DFT results

With LAK + Boltzmann transport, we obtain for fcc Cu(100) with 3.9 O atoms per nm², deposited at random and annealed (mean of 2 samples, 102 Å² surface cell) (remark: the same calculation in r2SCAN missed its lab check; the samples are probably one ordered structure) a surface diffuseness 1 − p (0 = fully specular) of 0.691 and a thickness-normalised excess resistivity Δρ·d for one surface of a thick film of 7.88 μΩ cm nm.
Calculations on hcp Ru(0001) with a flat, clean surface (p(1×1) cell) with r2SCAN + Boltzmann transport (remark: this method missed its lab check) yield a surface diffuseness 1 − p (0 = fully specular) of 0.034, a thickness-normalised excess resistivity Δρ·d for one surface of a thick film of 0.24 μΩ cm nm, a non-specularity 1 − p of electron scattering, unrelaxed geometry (0 if specular) of 0.035 and a (ρ − ρ<sub>bulk</sub>)·d per surface of a thick film in the fully diffuse limit of 7.15 μΩ cm nm.
Calculations on C54 TiSi2(001) under a thin melt-quenched Ta layer (layer of 26 atoms per nm², mean of 2 samples, 157 Å² surface cell, with a the shortest axis and c the longest) with LAK + Boltzmann transport (remark: the same calculation in r2SCAN missed its lab check on pure metals; a learned potential made the layer; the bare face reconstructs in this cell; so thin a layer can crystallize, which makes the result depend on the cell) yield a surface diffuseness 1 − p (0 = fully specular) of 0.826, a direction-averaged (ρ − ρ<sub>bulk</sub>)·d per surface of a thick film of 13.52 μΩ cm nm, a dρ/d(1/t) per surface in the thick-film limit, J ∥ [100] of 15.03 μΩ cm nm and a dρ/d(1/t) per surface in the thick-film limit, J ∥ [010] of 11.98 μΩ cm nm.
With r2SCAN + Boltzmann transport, we obtain for bcc Mo(111) roughened by 0.5 monolayer of its own atoms on random lattice sites (mean of 2 samples, 155 Å² surface cell) (remark: this method missed its lab check) a surface diffuseness 1 − p (0 = fully specular) of 0.859 and a thickness-normalised excess resistivity Δρ·d for one surface of a thick film of 9.92 μΩ cm nm.
Calculations on Al/Zr-terminated D023 Al3Zr(110) with a flat, clean surface (p(1×1) cell) with r2SCAN + Boltzmann transport (remark: this method missed its lab check on pure metals) yield a surface diffuseness 1 − p (0 = fully specular) of 0.360, a direction-averaged (ρ − ρ<sub>bulk</sub>)·d per surface of a thick film of 18.11 μΩ cm nm, a dρ/d(1/t) per surface in the thick-film limit, J ∥ [1-10] of 14.40 μΩ cm nm, a dρ/d(1/t) per surface in the thick-film limit, J ∥ [001] of 22.05 μΩ cm nm, a non-specularity 1 − p of electron scattering, unrelaxed geometry (0 if specular) of 0.302 and a (ρ − ρ<sub>bulk</sub>)·d per surface of a thick film in the fully diffuse limit of 50.28 μΩ cm nm.
With r2SCAN + Boltzmann transport, we obtain for NiAl(110) surface, CsCl prototype, beneath a thin SiC film quenched from the melt (overlayer of 43 atoms/nm², configurational average (n = 2), 93 Å² surface supercell) (remark: this method missed its lab check on pure metals; a learned potential made the layer) a surface diffuseness 1 − p (0 = fully specular) of 0.973, a direction-averaged (ρ − ρ<sub>bulk</sub>)·d per surface of a thick film of 13.48 μΩ cm nm, a dρ/d(1/t) per surface in the thick-film limit, J ∥ [001] of 8.94 μΩ cm nm and a dρ/d(1/t) per surface in the thick-film limit, J ∥ [1-10] of 18.04 μΩ cm nm.
With r2SCAN + Boltzmann transport, we obtain for Cu<sub>2</sub>O/Cu(100) interface with fcc Cu and a thin melt-quenched Cu<sub>2</sub>O layer (overlayer of 38 atoms/nm², configurational average (n = 2), 102 Å² surface supercell) (remark: this method missed its lab check; a learned potential made the layer) a surface diffuseness 1 − p (0 = fully specular) of 0.765 and a thickness-normalised excess resistivity Δρ·d for one surface of a thick film of 8.73 μΩ cm nm.
With LAK + Boltzmann transport, we obtain for body-centered cubic W(100) with one adsorbed Ta atom in each surface cell (surface unit cell of area 161 Å²) (remark: the same calculation in r2SCAN missed its lab check; the bare face reconstructs in this cell) a surface diffuseness 1 − p (0 = fully specular) of 0.651, a thickness-normalised excess resistivity Δρ·d for one surface of a thick film of 14.92 μΩ cm nm, a diffuse electron scattering cross section per defect of 46.5 Å² and a defect-induced increase in the resistivity-thickness product, scaled to a defect density of 1 nm⁻² of 10.66 μΩ cm nm.
Calculations on Al-terminated θ-CuAl2(110) under a thin melt-quenched Al2O3 layer (layer of 49 atoms per nm², mean of 2 samples, cut with its top layer 1.35 Å above the next (Al) layer, termination variant 1, 163 Å² surface cell) with LAK + Boltzmann transport (remark: the same calculation in r2SCAN missed its lab check on pure metals; a learned potential made the layer) yield a surface diffuseness 1 − p (0 = fully specular) of 0.772, a direction-averaged (ρ − ρ<sub>bulk</sub>)·d per surface of a thick film of 10.38 μΩ cm nm, a dρ/d(1/t) per surface in the thick-film limit, J ∥ [001] of 9.45 μΩ cm nm and a dρ/d(1/t) per surface in the thick-film limit, J ∥ [1-10] of 11.31 μΩ cm nm.
With LAK + Boltzmann transport, we obtain for D022 Al3Hf(112) with a flat, clean surface (p(1×1) cell) (remark: the same calculation in r2SCAN missed its lab check on pure metals) a surface diffuseness 1 − p (0 = fully specular) of 0.712, a direction-averaged (ρ − ρ<sub>bulk</sub>)·d per surface of a thick film of 18.83 μΩ cm nm, a dρ/d(1/t) per surface in the thick-film limit, J ∥ [11-1] of 19.90 μΩ cm nm, a dρ/d(1/t) per surface in the thick-film limit, J ∥ [1-10] of 17.74 μΩ cm nm, a non-specularity 1 − p of electron scattering, unrelaxed geometry (0 if specular) of 0.710 and a (ρ − ρ<sub>bulk</sub>)·d per surface of a thick film in the fully diffuse limit of 26.44 μΩ cm nm.
With LAK + Boltzmann transport, we obtain for H adatom on MnP-type NiSi(010), one per surface cell (surface unit cell of area 114 Å²) (remark: the same calculation in r2SCAN missed its lab check on pure metals) a surface diffuseness 1 − p (0 = fully specular) of 0.624, a direction-averaged (ρ − ρ<sub>bulk</sub>)·d per surface of a thick film of 13.57 μΩ cm nm, a dρ/d(1/t) per surface in the thick-film limit, J ∥ [100] of 9.87 μΩ cm nm, a dρ/d(1/t) per surface in the thick-film limit, J ∥ [001] of 17.28 μΩ cm nm, a diffuse electron scattering cross section per defect of 25.6 Å² and a defect-induced increase in the resistivity-thickness product, scaled to a defect density of 1 nm⁻² of 5.56 μΩ cm nm.
With LAK + Boltzmann transport, we obtain for Ru/Al(111) interface with fcc Al and a thin melt-quenched Ru layer (overlayer of 29 atoms/nm², configurational average (n = 2), 111 Å² surface supercell) (remark: the same calculation in r2SCAN missed its lab check; a learned potential made the layer; so thin a layer can crystallize, which makes the result depend on the cell) a surface diffuseness 1 − p (0 = fully specular) of 0.912 and a thickness-normalised excess resistivity Δρ·d for one surface of a thick film of 8.82 μΩ cm nm.
With r2SCAN + Boltzmann transport, we obtain for clean Si-terminated WSi<sub>2</sub>(101) surface (C11b) (cut leaving the top layer 0.99 Å over a (W) layer, smallest surface repeat unit) (remark: this method missed its lab check on pure metals) a surface diffuseness 1 − p (0 = fully specular) of 0.482, a direction-averaged (ρ − ρ<sub>bulk</sub>)·d per surface of a thick film of 48.72 μΩ cm nm, a dρ/d(1/t) per surface in the thick-film limit, J ∥ [010] of 5.27 μΩ cm nm, a dρ/d(1/t) per surface in the thick-film limit, J ∥ [10-1] of 90.70 μΩ cm nm, a non-specularity 1 − p of electron scattering, unrelaxed geometry (0 if specular) of 0.480 and a (ρ − ρ<sub>bulk</sub>)·d per surface of a thick film in the fully diffuse limit of 101.11 μΩ cm nm.
With r2SCAN + Boltzmann transport, we obtain for fcc Ir(100) surface with one Si adatom per surface cell (surface unit cell of area 118 Å²) (remark: this method missed its lab check) a surface diffuseness 1 − p (0 = fully specular) of 0.419, a thickness-normalised excess resistivity Δρ·d for one surface of a thick film of 3.11 μΩ cm nm, a diffuse electron scattering cross section per defect of 18.0 Å² and a defect-induced increase in the resistivity-thickness product, scaled to a defect density of 1 nm⁻² of 1.33 μΩ cm nm.
With r2SCAN + Boltzmann transport, we obtain for fcc Al(100) dosed at random with O to 15.7 atoms/nm² and then annealed (mean over 2 configurations, 128 Å² surface unit cell) (remark: this method missed its lab check) a surface diffuseness 1 − p (0 = fully specular) of 0.622 and a thickness-normalised excess resistivity Δρ·d for one surface of a thick film of 7.03 μΩ cm nm.
With r2SCAN + Boltzmann transport, we obtain for H adatom on MnP-type PtSi(010), one per surface cell (surface unit cell of area 134 Å²) (remark: this method missed its lab check on pure metals) a surface diffuseness 1 − p (0 = fully specular) of 0.552, a direction-averaged (ρ − ρ<sub>bulk</sub>)·d per surface of a thick film of 16.06 μΩ cm nm, a dρ/d(1/t) per surface in the thick-film limit, J ∥ [100] of 17.15 μΩ cm nm, a dρ/d(1/t) per surface in the thick-film limit, J ∥ [001] of 14.94 μΩ cm nm, a diffuse electron scattering cross section per defect of 32.8 Å² and a defect-induced increase in the resistivity-thickness product, scaled to a defect density of 1 nm⁻² of 9.54 μΩ cm nm.
With LAK + Boltzmann transport, we obtain for O/RhAl(110), CsCl-type substrate, O coverage of 8.0 atoms/nm² after random deposition and anneal (mean over 2 configurations, 100 Å² surface unit cell) (remark: the same calculation in r2SCAN missed its lab check on pure metals; a wider cell would probably scatter more) a surface diffuseness 1 − p (0 = fully specular) of 0.507, a direction-averaged (ρ − ρ<sub>bulk</sub>)·d per surface of a thick film of 14.84 μΩ cm nm, a dρ/d(1/t) per surface in the thick-film limit, J ∥ [001] of 18.24 μΩ cm nm and a dρ/d(1/t) per surface in the thick-film limit, J ∥ [1-10] of 11.55 μΩ cm nm.
Calculations on fluorite AuAl2(110) with 16.3 O atoms per nm², deposited at random and annealed (mean over 2 configurations, 153 Å² surface unit cell) with PBEsol + Boltzmann transport (remark: the same calculation in r2SCAN missed its lab check on pure metals; the bare face reconstructs in this cell) yield a surface diffuseness 1 − p (0 = fully specular) of 0.903, a direction-averaged (ρ − ρ<sub>bulk</sub>)·d per surface of a thick film of 15.87 μΩ cm nm, a dρ/d(1/t) per surface in the thick-film limit, J ∥ [1-10] of 15.76 μΩ cm nm and a dρ/d(1/t) per surface in the thick-film limit, J ∥ [001] of 15.98 μΩ cm nm.
Calculations on Al-terminated θ-CuAl2(110) with 8.0 H atoms per nm², deposited at random and annealed (mean of 2 samples, cut with its top layer 1.35 Å above the next (Al) layer, termination variant 1, 163 Å² surface cell) with r2SCAN + Boltzmann transport (remark: this method missed its lab check on pure metals) yield a surface diffuseness 1 − p (0 = fully specular) of 0.806, a direction-averaged (ρ − ρ<sub>bulk</sub>)·d per surface of a thick film of 10.55 μΩ cm nm, a dρ/d(1/t) per surface in the thick-film limit, J ∥ [001] of 9.74 μΩ cm nm and a dρ/d(1/t) per surface in the thick-film limit, J ∥ [1-10] of 11.36 μΩ cm nm.
Calculations on S adatom on CsCl-type NiAl(110), one per surface cell (surface unit cell of area 93 Å²) with r2SCAN + Boltzmann transport (remark: this method missed its lab check on pure metals) yield a surface diffuseness 1 − p (0 = fully specular) of 0.537, a direction-averaged (ρ − ρ<sub>bulk</sub>)·d per surface of a thick film of 7.43 μΩ cm nm, a dρ/d(1/t) per surface in the thick-film limit, J ∥ [001] of 6.16 μΩ cm nm, a dρ/d(1/t) per surface in the thick-film limit, J ∥ [1-10] of 8.69 μΩ cm nm, a diffuse electron scattering cross section per defect of 30.8 Å² and a defect-induced increase in the resistivity-thickness product, scaled to a defect density of 1 nm⁻² of 4.27 μΩ cm nm.
Calculations on a (010) face of RhSi in the MnP structure carrying 0.5 monolayer of its constituent atoms distributed randomly over lattice sites (mean over 2 configurations, 142 Å² surface unit cell) with PBEsol + Boltzmann transport (remark: the same calculation in r2SCAN missed its lab check on pure metals) yield a surface diffuseness 1 − p (0 = fully specular) of 0.831, a direction-averaged (ρ − ρ<sub>bulk</sub>)·d per surface of a thick film of 159.30 μΩ cm nm, a dρ/d(1/t) per surface in the thick-film limit, J ∥ [100] of 275.44 μΩ cm nm and a dρ/d(1/t) per surface in the thick-film limit, J ∥ [001] of 43.26 μΩ cm nm.
With r2SCAN + Boltzmann transport, we obtain for Ru/Ir(111) interface with fcc Ir and a thin melt-quenched Ru layer (overlayer of 31 atoms/nm², configurational average (n = 2), 102 Å² surface supercell) (remark: this method missed its lab check; a learned potential made the layer; so thin a layer can crystallize, which makes the result depend on the cell) a surface diffuseness 1 − p (0 = fully specular) of 0.488 and a thickness-normalised excess resistivity Δρ·d for one surface of a thick film of 2.86 μΩ cm nm.
With LAK + Boltzmann transport, we obtain for Cl adatom on CsCl-type ScAl(110), one per surface cell (surface unit cell of area 128 Å²) (remark: the same calculation in r2SCAN missed its lab check on pure metals; the bare face reconstructs in this cell) a surface diffuseness 1 − p (0 = fully specular) of 0.150, a direction-averaged (ρ − ρ<sub>bulk</sub>)·d per surface of a thick film of 5.77 μΩ cm nm, a dρ/d(1/t) per surface in the thick-film limit, J ∥ [001] of 4.51 μΩ cm nm, a dρ/d(1/t) per surface in the thick-film limit, J ∥ [1-10] of 6.99 μΩ cm nm, a diffuse electron scattering cross section per defect of 14.3 Å² and a defect-induced increase in the resistivity-thickness product, scaled to a defect density of 1 nm⁻² of 5.48 μΩ cm nm.
Calculations on fluorite NiSi2(110) with a flat, clean surface (p(1×1) cell) with r2SCAN + Boltzmann transport (remark: this method missed its lab check on pure metals) yield a surface diffuseness 1 − p (0 = fully specular) of 0.261, a direction-averaged (ρ − ρ<sub>bulk</sub>)·d per surface of a thick film of 6.74 μΩ cm nm, a dρ/d(1/t) per surface in the thick-film limit, J ∥ [1-10] of 10.67 μΩ cm nm, a dρ/d(1/t) per surface in the thick-film limit, J ∥ [001] of 2.76 μΩ cm nm, a non-specularity 1 − p of electron scattering, unrelaxed geometry (0 if specular) of 0.167 and a (ρ − ρ<sub>bulk</sub>)·d per surface of a thick film in the fully diffuse limit of 25.86 μΩ cm nm.